Computed values

We ran transition-state theory on optB88-vdW//r2SCAN+rVV10 on Mo(C6H6)2 adsorbed on a full inhibitor layer of aniline (bound by aniline → C6H6N* + ½ H2; 4.5 per nm²), less one molecule per cell, on bare TiN(100) slab (surface cell area 1.78 nm², p = 10 Pa) (remark: not checked against measurements; a structure isn't fully relaxed; with estimated vibrations) and found that its base-10 logarithm of the equilibrium fractional coverage of the intact adsorbate at 250 °C, without reactions is -3.9.
We ran transition-state theory on optB88-vdW//r2SCAN+rVV10 on bis(2,4-dimethylpentadienyl)ruthenium adsorbed on a full inhibitor layer of bis(dimethylamino)dimethylsilane (bound by SiMe2(NMe2)2 → SiC6H17N2* + ½ H2; 1.9 per nm²), less one molecule per cell, on bare Ru(0001) slab (surface cell area 1.57 nm², p = 10 Pa) (remark: not checked against measurements; with estimated vibrations) and found that its base-10 logarithm of the equilibrium fractional coverage of the intact adsorbate at 250 °C, without reactions is -10.4.
We ran transition-state theory on rev-vdW-DF2//r2SCAN+rVV10 on tricarbonyl(1,3-cyclohexadiene)ruthenium adsorbed on a full inhibitor layer of bis(dimethylamino)dimethylsilane (bound by SiMe2(NMe2)2 + H* → SiC4H12N* + C2H7N; 2.1 per nm²) on a-SiO2 (4.1 OH/nm²) (surface cell area 1.45 nm², p = 10 Pa) (remark: not checked against measurements; one patch of a glass that a learned potential made; the slab has a lower form; with estimated vibrations) and found that its base-10 logarithm of the equilibrium fractional coverage of the intact adsorbate at 250 °C, without reactions is -8.4.
When MoCl5 adsorbed on a full inhibitor layer of bis(dimethylamino)dimethylsilane (bound by SiMe2(NMe2)2 → SiC6H17N2* + ½ H2; 2.0 per nm²), less one molecule per cell, on bare Mo(110) slab (surface cell area 1.54 nm², p = 10 Pa) is calculated with transition-state theory on r2SCAN+rVV10 (remark: not checked against measurements; the inhibitors move aside, over an unknown barrier; with estimated vibrations), the base-10 logarithm of the equilibrium fractional coverage of the intact adsorbate at 400 °C, without reactions is 0.0.
We ran transition-state theory on HSE06-D3(BJ)//r2SCAN+rVV10 on H2 adsorbed on hydroxylated monoclinic ZrO2(-111), with 4.5 bridging OH per nm², carrying the product of O-H* + Ru(tmm)(CO)3 → O-Ru(CO)3(tmm·H)* (surface cell area 1.33 nm², p = 10 Pa) (remark: not checked against measurements) and found that its base-10 logarithm of the equilibrium fractional coverage of the intact adsorbate at 250 °C, without reactions is -8.2.
We ran transition-state theory on rev-vdW-DF2//r2SCAN+rVV10 on Hf(NO3)4 adsorbed on a full inhibitor layer of acetic acid (bound by AcOH + NH2* → C2H3O2* + NH3; 4.3 per nm²) on amorphous Si3N4, surface groups: 4.3 NH2/nm² + 4.3 NH/nm² (surface cell area 1.16 nm², p = 10 Pa) (remark: not checked against measurements; one patch of a glass that a learned potential made; the slab has a lower form; with estimated vibrations) and found that its base-10 logarithm of the equilibrium fractional coverage of the intact adsorbate at 250 °C, without reactions is -6.7.
We ran transition-state theory on rev-vdW-DF2//r2SCAN+rVV10 on tris(dimethylamino)(methyl)silane adsorbed on bare Cu(111) (0.88 nm² cell, gas at 10 Pa) (remark: this method missed its lab check on desorption) and found that its base-10 logarithm of the equilibrium fractional coverage of the intact adsorbate at 250 °C, without reactions is -11.1.
We ran transition-state theory on rev-vdW-DF2//r2SCAN+rVV10 on HfCl4 adsorbed on a full inhibitor layer of butylphosphonic acid (bound by BuPO3H2 + OH* → PC4H10O3* + H2O; 3.3 per nm²), less one molecule per cell, on a-HfO2 (6.7 OH/nm²) (surface cell area 1.19 nm², p = 10 Pa) (remark: not checked against measurements; one patch of a glass that a learned potential made; with estimated vibrations) and found that its base-10 logarithm of the equilibrium fractional coverage of the intact adsorbate at 250 °C, without reactions is -0.2.
When HfCl4 adsorbed on a full inhibitor layer of (dimethylamino)trimethylsilane (bound by SiMe3(NMe2) → SiC5H14N* + ½ H2; 2.0 per nm²), less one molecule per cell, on bare W(110) slab (surface cell area 1.48 nm², p = 10 Pa) is calculated with transition-state theory on r2SCAN+rVV10 (remark: not checked against measurements; with estimated vibrations), the base-10 logarithm of the equilibrium fractional coverage of the intact adsorbate at 250 °C, without reactions is 0.0.
We ran transition-state theory on r2SCAN+rVV10 on bis(tert-butylimido)bis(dimethylamido)molybdenum adsorbed on a full inhibitor layer of bis(dimethylamino)dimethylsilane (bound by SiMe2(NMe2)2 + H* → SiC4H12N* + C2H7N; 1.8 per nm²) on amorphous Al2O3 with 7.2 OH per nm² (1.11 nm² cell, gas at 10 Pa) (remark: not checked against measurements; crowded by its periodic images; one patch of a glass that a learned potential made; the slab has a lower form; with estimated vibrations) and found that its base-10 logarithm of the equilibrium fractional coverage of the intact adsorbate at 250 °C, without reactions is -10.0.
When (cyclopentadienyl)trimethoxohafnium adsorbed on a-Ta2O5 (4.7 OH/nm²) (surface cell area 1.27 nm², p = 10 Pa) is calculated with transition-state theory on optB88-vdW//r2SCAN+rVV10 (remark: not checked against measurements; includes a rearrangement of the surface; one patch of a glass that a learned potential made; the slab has a lower form), the base-10 logarithm of the equilibrium fractional coverage of the intact adsorbate at 250 °C, without reactions is -0.9.